Computed values

Task: estimate the r²SCAN result for gamma-Nb<sub>4</sub>N<sub>3</sub> (I4/mmm).
Answer: phonon-limited resistivity along the most conductive direction at 300 K 33.38 μΩ cm

Q: What does r²SCAN give for wurtzite-derived CdGeN<sub>2</sub>?
A: The volume per atom is 13.1 Å3/atom.

Task: estimate the r²SCAN result for KNaNb<sub>2</sub>O<sub>6</sub> (potassium sodium niobium oxide) (R3m).
Answer: volume per atom 12.7 Å3/atom

Q: What does r²SCAN give for LuCoGe<sub>3</sub> (lutetium cobalt germanide) (Cmmm)?
A: The net magnetization is 0.00 μB per atom.

Task: estimate the r²SCAN+rVV10 result for Na<sub>5</sub>PS<sub>4</sub>I<sub>2</sub> (Amm2).
Answer: ΔH<sub>f</sub> -1.11 eV atom⁻¹

Task: estimate the r²SCAN result for Rb<sub>2</sub>Rh<sub>4</sub>P<sub>3</sub> (rubidium rhodium phosphide) (I4/mmm).
Answer: D<sub>calc</sub> 5.18 g/cm3, formation energy with respect to competing phases 32 meV atom⁻¹, E<sub>coh</sub> per atom 4.44 eV atom⁻¹ and electronic DOS g(E<sub>F</sub>) 0.58 per eV per atom

Task: estimate the r²SCAN+rVV10, for one domain at 0 K result for CsGeBrCl<sub>2</sub> (P3<sub>1</sub>).
Answer: magnitude of d<sub>33</sub> along [001] 18.1 pC/N

Task: estimate the r²SCAN result for Tl<sub>2</sub>Te<sub>3</sub> (thallium telluride) (Pbam).
Answer: D<sub>calc</sub> 7.22 g/cm3 and E<sub>coh</sub> per atom 2.39 eV atom⁻¹
Measurements on Tl2Te3 (monoclinic, Cc) find a density of 7.988 g/cm³ (X-ray density, X-ray diffraction).

Q: What does r²SCAN+rVV10 give for SbOBr (Pnma)?
A: The ΔH<sub>f</sub> is -1.13 eV atom⁻¹.

Q: What does HSE give for SnICl (Pnma)?
A: The calculated minimum direct band gap is 3.16 eV.

Task: estimate the r²SCAN+U result for Ni<sub>3</sub>TeO<sub>6</sub> (R3).
Answer: net magnetization 0.00 μB per atom

Task: estimate the r²SCAN+rVV10 result for CoCu2AgAu7O2 (R3m).
Answer: D<sub>calc</sub> 15.00 g/cm3, formation energy with respect to competing phases 42 meV atom⁻¹, E<sub>coh</sub> per atom 4.09 eV atom⁻¹ and electronic DOS g(E<sub>F</sub>) 0.21 per eV per atom

Q: What does r²SCAN+rVV10 give for Li2Mg3Hg3 (P63/mcm)?
A: The net magnetization is 0.00 μB per atom.

Task: estimate the r²SCAN+D4, averaged at 300 K result for Zn<sub>3</sub>Te<sub>2</sub>I<sub>2</sub> (P-4m2).
Answer: avg. m<sub>h</sub>* 0.82 m_e

Q: What does HSE give for NaNbS<sub>2</sub> (sodium niobium sulfide) (P-6m2)?
A: The calculated electronic band gap is 1.02 eV.

Task: estimate the GGA-PBEsol result for intermetallic LiCd<sub>3</sub> (I4/mmm) (wavelength: 300, thickness: 10).
Answer: smallest principal plasma frequency ħω_p 7.83 eV, spectral reflectance at 300 nm 73 %, negative of the ratio of the real to the imaginary part of the permittivity at 300 nm 1.86, lightness in CIE L*a*b* colour space 92, colour coordinate a* -2 and yellowness (b*) -2